We ran r²SCAN+rVV10+SOC on HfZr5In3N3 (space group Cm) and found that its energy of formation is -1.2 eV/atom.

When WReS4 (space group P-6m2) is calculated with DFT-LDA (remark: doubtful: it includes the strain energy of another functional's geometry), the energy of formation is -0.7 eV/atom.

When α-cadmium diphosphide is calculated with DFT-LDA, the energy of formation is -0.1 eV/atom.

When SrLaRh$_{2}$N$_{2}$ (space group #115) is calculated with r2SCAN meta-GGA, the energy of formation is -0.9 eV/atom.

We ran HSE06 hybrid DFT on LaAgCuIn$_{3}$ (space group #187) (remark: doubtful: it includes the strain energy of another functional's geometry) and found that its energy of formation is -0.3 eV/atom.

When Zn$_{2}$HgAsI$_{3}$ (space group #6) is calculated with r2SCAN meta-GGA, the energy of formation is -0.6 eV/atom.

We ran PET-MAD-S 1.6 (machine-learned potential) on Rb$_{2}$LiIrCl$_{6}$ (space group #87) (remark: doubtful) and found that its energy of formation is -1.6 eV/atom.

When Ta$_{2}$W$_{3}$Nb$_{2}$ (space group #166) is calculated with optB88-vdW (remark: doubtful: it includes the strain energy of another functional's geometry), the energy of formation is -0.1 eV/atom.